Computed values

## dehydrated a-SiO2 surface carrying free OH groups (1.4 per nm²) alongside strained, exposed Si atoms, C atom (bonded to H and 2 C; one of 5 alike) of intact adsorbed PhSH, adsorbed at a surface density of 0.69 × 10¹⁴ per cm²
r²SCAN+rVV10 results
remark: one small patch, and a learned potential made the glass; the surface is metastable, as it has a lower form
d_C-H: 1.08 Å
bond length d(C-C): 1.39 Å
perpendicular height above the outermost heavy atom of the adsorbate-free substrate: 0.8 Å

## corundum (Al2O3), Au interstitial, spin-polarized, total moment 1 μB at charge state 0 and 0 μB at charge state -1
DD-r²SCAN results
remark: one charge is never the lowest (negative U); one vibration describes it poorly; such values missed their lab check
Huang–Rhys factor in charge state 0, starting from the geometry of charge state -1: 65
effective phonon energy ħΩ in charge state 0, along the 0/-1 configuration coordinate: 24 meV
Huang–Rhys factor in charge state -1, starting from the geometry of charge state 0: 37
effective phonon energy ħΩ in charge state -1, along the 0/-1 configuration coordinate: 36 meV
emission linewidth at 0 K for electron capture by the 0 charge state: 0.53 eV
free-to-bound emission linewidth at 0 K (hole capture in charge state -1): 0.59 eV

## clean (0001) surface of ruthenium, reaction [C4H9S]* + AlMe2(OiPr) → Me* + [C4H9S]AlMe(OiPr)* (AlMe2(OiPr) = isopropoxodimethylaluminium) at a full inhibitor layer of butanethiol (bound by BuSH → C4H9S* + ½ H2; 5.7 per nm²), less one molecule per cell,, supercell area of 1.57 nm²
r²SCAN+rVV10 results
dTS(Al–S), reacting atoms: 2.96 Å
dTS(Al–C), reacting atoms: 2.58 Å
dTS(C–Ru), reacting atoms: 3.56 Å
dTS(S–Ru), reacting atoms: 2.34 Å

## InGaZnO4 (P2/m), Ga on Zn's site next to a vacancy of Zn, Ga and Zn ordered in rows, charge 0, spin 1/2, about Cs symmetry, nucleus: O with 3 In at 2.22 Å, with the most spin
r²SCAN on HSE06 geometries results
remark: this charge is never the stable one
¹⁷O nuclear quadrupole coupling e²Qq/h: -10.6 MHz
site spin magnetisation (Voronoi-cell integration): 0.696 electrons

## Si(100)-(2×1), with one H on each dimer atom, Si atom (in H2ISi; bonded to 2 H and I, and to Si of the surface) of the adsorbed product of the step Si-H* + SiH2I2 → Si-SiH2I* + HI, coverage 0.85 per nm²
r²SCAN on r²SCAN+rVV10 geometries results
remark: the product may have lower forms
ground-state partial charge on Si from Bader analysis: 1.69 e
q_Bader(Si) with the core hole (hole charge included): 0.57 e
change in adsorbate Bader electron population from the ground state to the core-hole state (overestimates electron transfer): 0.73

## Ga-doped Mo(111) (one substitutional Ga in the topmost layer)
BEEF-vdW on rescaled rev-vdW-DF2 geometries results
remark: the same calculation in rev-vdW-DF2 missed its lab check on pure metals
substitution energy of Ga for Mo (Ga referenced to gas-phase GaH3 minus 3/2 H2, Mo to solid Mo): -2.80 eV
segregation energy relative to the equivalent site 5.2 Å below the surface (negative if this site is favored): -1.78 eV

## substrate-free HfO2 film 8 cation layers thick, cut parallel to the (112) plane of the tetragonal P42/nmc crystal, indexing cell 3.6 Å × 3.6 Å × 5.2 Å, O-to-NH substitution density of 3 per 36 Å² per side
r²SCAN+rVV10 results
remark: not checked against measurements
bond length averaged over cation layer 1 as counted from each of the two surfaces: 2.133 Å
bond length averaged over cation layer 2 as counted from each of the two surfaces: 2.130 Å
bond length averaged over cation layer 3 as counted from each of the two surfaces: 2.151 Å
bond length averaged over cation layer 4 as counted from each of the two surfaces: 2.135 Å

## rutile cell of 8 TiO2 formula units with 2 Ti replaced with Sc and 1 O atom removed, lowest-energy configuration found, (110) film under 0% biaxial strain, space group Imm2, ideal rutile axes with a ≤ b
PBEsol on r²SCAN+rVV10 geometries results
remark: not checked against measurements; for one orientation of the dopants
⟨Z*aa⟩ of Ti: 5.36 e
site-averaged b-axis Born effective charge of titanium: 5.36 e
mean titanium Born dynamical charge along c: 6.15 e
⟨Z*aa⟩ of Sc: 4.18 e
site-averaged b-axis Born effective charge of scandium: 4.18 e
mean scandium Born dynamical charge along c: 4.96 e

## gaseous FeCp(CO)2, name: dicarbonyl(cyclopentadienyl)iron
B2GP-PLYP-D3(BJ)//ωB97X-D3(BJ) results
remark: not checked against measurements; the double hybrid and the other functionals disagree; spin-contaminated
vertical electron affinity: 2.23 eV
AEA: 2.73 eV
anion vertical electron detachment energy (VEDE): 2.90 eV

## aqueous In-As scission with H2SO4 as the etching species (In(OH)2(H2O)-AsH2 cluster for InAs), with 3 extra waters treated explicitly, 1 mol L⁻¹ preassembled etchant, metal first coordinates the incoming group
ωB97M-V/SMD//B3LYP-D4 results
remark: this method missed its lab check; no saddle was found, so a constrained structure stands in for it; includes the metal's uptake of water; the metal may hold too few waters
relative Gibbs energy of TS4 (In-As bond breaking, 25 °C, separated reactants set to zero): -15.6 kJ mol⁻¹

## adlayer of atomic Pt on Si-terminated PtSi(011) (axes b < a < c), A = 1.58 nm²
rev-vdW-DF2 results
remark: the surface itself rearranges; at best metastable in rev-vdW-DF2; lies above a mixture of thinner and denser layers in rev-vdW-DF2; may be far too high, as forms that rebuild the surface were set aside
Φ(θ = 13.3 nm⁻²): 5.35 eV
adsorbate Bader charge, averaged over the adlayer, at 13.3 adsorbates/nm²: -0.49 e
Φ(θ = 15.2 nm⁻²): 5.16 eV
adsorbate Bader charge, averaged over the adlayer, at 15.2 adsorbates/nm²: -0.47 e
Φ(θ = 15.8 nm⁻²): 5.18 eV
adsorbate Bader charge, averaged over the adlayer, at 15.8 adsorbates/nm²: -0.45 e

## gas-phase reaction Se(tBu)2 → Se(tBu) + tBu
r²SCAN-D4//PBE0-D3(BJ) results
bond dissociation enthalpy, ΔH_298: 207.8 kJ mol⁻¹

## 4H-SiC (P63mc), interstitial Ag, net spin 0 μB at charge +1 and 1 μB at charge 0
HSE06 + one-dimensional multiphonon theory results
remark: one charge is never the lowest (negative U); one vibration describes it poorly; from an extrapolated curve; other routes probably dominate; such values missed their lab check badly, and real capture can be far faster
electron trapping cross-section at 300 K, direct multiphonon mechanism, trap charge +1 before capture: 7.6e-17 cm²
electron trapping cross-section at 150 K, direct multiphonon mechanism, trap charge +1 before capture: 7.8e-20 cm²
electron trapping cross-section at 450 K, direct multiphonon mechanism, trap charge +1 before capture: 6.9e-16 cm²
electron trapping coefficient at 300 K via direct multiphonon emission, trap charge state +1 prior to capture: 1.5e-09 cm³/s
local Arrhenius activation energy of the electron-capture cross-section σn at about 300 K, trap charge +1 before capture: 0.18 eV

## the reaction cyclo[C(O)CH2CHCHCHCH2CH2CH]* + O* → cyclo[C(O)CH2CHCHCHCHCH2CH]* + OH* on Cu(111)
optB88-vdW//rev-vdW-DF2 results
remark: the same calculation in rev-vdW-DF2 missed its lab check
reaction barrier referenced to the separately adsorbed reactants: 0.55 eV

## CH3C(CH3)NCCH3 on Al-terminated θ-CuAl2(001)
r²SCAN+rVV10//rev-vdW-DF2 results
remark: the same calculation in rev-vdW-DF2 missed its lab check
ΔEf (vs. CH4(g), NH3(g), H2(g)): 4.25 eV

## gaseous TaCl4(OAc), name: (acetato)tetrachlorotantalum
ωB97M-V without VV10//ωB97X-D3(BJ) results
remark: not checked against measurements
static isotropic electronic polarizability α_iso: 19.4 Å^3

## β-Ga2O3 (C2/m), Ge on Ga's site next to a vacancy of Ga, charge 0, spin 1, on the Ga site with 4 O at a mean 1.84 Å and the Ga site with 4 O at a mean 1.84 Å, about C2h symmetry, nucleus: O with 2 Ga at 1.98 Å, with the most spin, mean of 2 alike
PBEsol on HSE06 geometries results
isotropic part of the ¹⁷O hyperfine tensor: -13.4 MHz
¹⁷O anisotropic HFCC A_aniso (A∥ = A_iso + 2A_aniso): -57.0 MHz
¹⁷O nuclear quadrupole coupling e²Qq/h: -11.5 MHz
site spin magnetisation (Voronoi-cell integration): 0.790 electrons

## the gas-phase dissociative electron attachment e⁻ + PCl2(OiPr) → PCl(OiPr)⁻ + Cl
B2GP-PLYP-D3(BJ)//ωB97X-D3(BJ) results
remark: not checked against measurements
thermochemical threshold Eth(0 K): 2.50 eV

## HfCp(NMe2)3 adsorbed on hydroxylated anatase TiO2(001), with 4.7 terminal OH per nm², undissociated, 0.78 molecules/nm²
HSE06-D3//r²SCAN+rVV10 results
remark: not checked against measurements; the real surface's reconstruction is left out; at best metastable, as a reacted form is lower in r2SCAN+rVV10
adsorption energy, negative when adsorption is favourable: -1.12 eV

## trigonal Al3Pt2 (P-3m1), Al vacancy defect, mult. 2, site sym. 3m.
r²SCAN results
relaxation volume V_rel calculated with a supercell of 135 lattice sites: -2.9 Å^3

## monoclinic HfO2(010) between W(110) electrodes with 5.6 more O per nm², Hf atom (bonded to 5 O at 2.02 to 2.13 Å and 1 N at 2.13 Å; bonded to the added N; 2.9 Å into the monoclinic HfO2(010) from the electrode's outer plane) at N on O's site (1.7 Å into the monoclinic HfO2(010) from the electrode's outer plane) in a stack
PBEsol ΔSCF on r²SCAN geometries results
remark: atoms' shifts narrowly missed their lab check; one small model of the interface; a final state screened by an electron from the metal, up to 1 eV under the poorly screened one; the oxide's binding energies are probably too high
shift in Hf 4f core-electron binding energy (CEBE) on going from HfF4 gas (vacuum-level zero) to the solid (Fermi-level zero): -8.79 eV

## zinc-blende GeSi, substitutional Rh on the Si site, an ordered alloy, charge +1, atom: Si with 4 Ge at 2.40 to 2.42 Å, 3.9 Å from the defect
r²SCAN ΔSCF results
remark: such values missed their lab check; one k-point can split like atoms by about 0.3 eV; the frozen core may make Si's shifts 10 to 20% too large
change in silicon 2p binding energy from its perfect-crystal value: 0.18 eV
initial-state Si 2p binding-energy shift with respect to the pristine crystal: 0.22 eV
core-hole screening component of the silicon 2p XPS chemical shift vs. the defect-free crystal: -0.04 eV

## the aqueous cleavage of the Si-N bond of Si(NHSiH3)2F-NHSiH3 (a cluster model of silicon nitride) by H2SO4, 3 further explicit waters, etchant at 1 mol/L, its parts already together, an alternative to the lowest path found, associative path
PBE0-D3(BJ)/SMD//B3LYP-D4 results
remark: this method missed its lab check; ωB97M-V's Si-N barriers are far below those from measured etch rates
largest free energy barrier at 25 °C measured from the reactants or any preceding minimum: 42.5 kJ mol⁻¹

## reaction Rh(cod)(Cp)* → Rh(cod)* + (Cp)* on Rh(111), cod: 1,5-cyclooctadiene
harmonic transition-state theory on rev-vdW-DF2 results
remark: this method missed its lab check on barriers; the path may rise further; only an estimate, as no saddle converged
decadic logarithm of the forward rate coefficient in s⁻¹ at 200 °C: 7.8
decadic logarithm of the forward rate coefficient in s⁻¹ at 300 °C: 8.6
decadic logarithm of the forward rate coefficient in s⁻¹ at 400 °C: 9.2
base-10 logarithm of the per-site reverse rate constant in s⁻¹ at 300 °C and unit coverages: -9.4
log10 of the reactive sticking coefficient at 300 °C: 0.0

## gas-phase dissociation MgCpH⁻ → MgCp⁻ + H
ωB97M-V//ωB97X-D3(BJ) results
remark: not checked against measurements; more diffuse functions might bind the anion more; the ion is at best metastable
reaction energy for dissociation at 0 K: 1.81 eV

## V_O in amorphous In-Ga-Zn-O (In:Ga:Zn = 2:1:2 at. ratio), model 3 (161 atoms/cell)
r²SCAN results
remark: a learned potential made the glass; not checked against measurements
mean O-site energy relative to the most stable form identified, over all O sites, +2 charge state, local relaxations only: 1.30 eV
std. dev. of the energy over all O sites, charge +2, locally relaxed structures: 0.64 eV

## gas-phase dissociative ionization e⁻ + Zr(OEt) → Zr + OEt⁺ (rearranged) + 2 e⁻
r²SCAN-D4//ωB97X-D3(BJ) results
remark: not checked against measurements; an atom's spin-orbit lowering may be too small
thermochemical threshold Eth(0 K): 11.12 eV

## gaseous Co(iPr-amd)⁺, cation of: (N,N'-diisopropylacetamidinato)cobalt
ωB97M-V//ωB97X-D3(BJ) results
lowest-energy spin multiplicity: 4

## bare TiN(100), C atom (bonded to H and 2 C; one of 3 alike) of intact adsorbed Pt(MeCp)Me3, coverage 0.86 per nm²
PBEsol ΔSCF on r²SCAN+rVV10 geometries results
remark: not checked against measurements; partly dissociated, with a bond stretched by over 18%
core-level C 1s binding-energy shift (relative to C bonded to H, 2 C and Pt in gaseous Pt(MeCp)Me3, 1.43, 1.43 and 2.33 Å from its heavy neighbours, after adding the adsorbate-free surface's work function): -2.72 eV

## hexagonal MgTlY (P-62m), cell and coordinates from the r²SCAN meta-GGA
r²SCAN results
ρλ along the a axis at constant λ: 191 ×10⁻¹⁶ Ω m²
resistivity–mean free path product for transport along c, constant-λ approximation: 67.3 ×10⁻¹⁶ Ω m²
resistivity times electron mean free path (same λ for all states, from the directional mean of the conductivity): 118 ×10⁻¹⁶ Ω m²

## one Ag atom on free-standing graphene with a single C vacancy whose 3 rim atoms are replaced by N
r²SCAN+rVV10 results
remark: this method missed its lab check
binding energy at the global-minimum site with respect to the free atom, positive if bound: 2.28 eV
ETS − E_free atom for penetration through the sheet: 2.19 eV
energy relative to bulk Ag at its deepest site: 0.89 eV
energy of the penetration transition state referenced to bulk Ag: 5.36 eV
most favourable site energy, adatom on the perfect sheet taken as zero: -2.00 eV
transition-state energy for passing through the sheet, relative to an adatom on the pristine sheet: 2.47 eV

## gaseous BiH3, name: bismuth trihydride
binary-encounter-Bethe (BEB) theory on Hartree-Fock orbitals with an ωB97M-V threshold results
remark: not checked against measurements
electron-impact ionisation rate coefficient for Maxwellian electrons at kT = 2 eV: 3e-16 m³/s
electron-impact ionisation rate coefficient for Maxwellian electrons at kT = 3 eV: 2.2e-15 m³/s
electron-impact ionisation rate coefficient for Maxwellian electrons at kT = 5 eV: 1.3e-14 m³/s
electron-impact ionisation rate coefficient for Maxwellian electrons at kT = 10 eV: 5.7e-14 m³/s